Simulation summary

## triclinic C16H4Cl4N4 [#2], biaxially strained by +1% in the (010) plane, cell otherwise fixed
r2SCAN+D3(BJ) results
remark: doubtful
directional harmonic mean hole mass ⟨1/m_h*⟩⁻¹: 1.356 m₀

## monoclinic InGaAl2BP5 [#8]
DFT (PBEsol) results
directional harmonic mean hole mass ⟨1/m_h*⟩⁻¹: 0.409 m₀

## Li2AgTaSeS3 [Cc]
DFT (r2SCAN) results
directional harmonic mean hole mass ⟨1/m_h*⟩⁻¹: 1.221 m₀

## trigonal AgGaS2 [#156]
DFT-LDA results
directional harmonic mean hole mass ⟨1/m_h*⟩⁻¹: 0.513 m₀

## LiAlSiS4 [I-4]
hybrid DFT (HSE06) results
remark: doubtful
directional harmonic mean hole mass ⟨1/m_h*⟩⁻¹: 1.526 m₀

## orthorhombic S [#58], 3 GPa
r2SCAN+D3(BJ) results
directional harmonic mean hole mass ⟨1/m_h*⟩⁻¹: 1.144 m₀

## Ag2Al2STe3 [Pc], P1 order with 42% unlike pairs
DFT-LDA results
directional harmonic mean hole mass ⟨1/m_h*⟩⁻¹: 0.293 m₀

## LuInO3 [Cmc21]
rev-vdW-DF2 results
remark: doubtful
directional harmonic mean hole mass ⟨1/m_h*⟩⁻¹: 1.658 m₀